- ScTiN2 (P63/mmc): r2SCAN meta-GGA volume per atom 10.3 Å³/atom
- BiAl(AsO3)(BO3) (P21): r2SCAN meta-GGA volume per atom 14.2 Å³/atom
- BiTa<sub>6</sub>O<sub>10</sub>(AsO<sub>4</sub>)<sub>5</sub> (P2, No. 3): r2SCAN+rVV10 volume per atom 12.4 Å³/atom
- Li<sub>3</sub>YI<sub>6</sub> (C2, No. 5): r2SCAN meta-GGA volume per atom 34.4 Å³/atom
- Na<sub>2</sub>Al<sub>2</sub>Si<sub>2</sub>Te<sub>2</sub>Se<sub>5</sub>S (P-1, No. 2): r2SCAN+rVV10 volume per atom 27.9 Å³/atom
- Fe4Pd5B (Cm): r2SCAN meta-GGA volume per atom 13.3 Å³/atom
- Zn<sub>8</sub>Ta<sub>7</sub>O<sub>24</sub>(NSO<sub>3</sub>) (P1, No. 1): r2SCANh volume per atom 12.4 Å³/atom
- Ba<sub>3</sub>(O<sub>2</sub>)<sub>7</sub> (Amm2, No. 38): r2SCAN+rVV10 volume per atom 14.9 Å³/atom
- MgZn<sub>3</sub>Se<sub>4</sub> (I-42m, No. 121): r2SCAN+rVV10 volume per atom 23.3 Å³/atom
- RhAuGe<sub>2</sub> (P-3m1, No. 164): r2SCAN meta-GGA volume per atom 17.4 Å³/atom
- Rb<sub>3</sub>BiO (Cm, No. 8): r2SCAN+rVV10 volume per atom 35.4 Å³/atom
- Ti5Se4 (I4/m): r2SCAN meta-GGA volume per atom 18.5 Å³/atom
- MoSn15Ge8Si8 (C2): r2SCAN meta-GGA volume per atom 27.7 Å³/atom
- Rb<sub>2</sub>BeZnP<sub>2</sub> (Pmma, No. 51): r2SCAN meta-GGA volume per atom 24.3 Å³/atom
- NaBC7 (P2/m): r2SCAN meta-GGA volume per atom 10.5 Å³/atom
- Pr<sub>2</sub>Co<sub>3</sub>Ge<sub>5</sub> (Ibam, No. 72): r2SCAN meta-GGA volume per atom 17.1 Å³/atom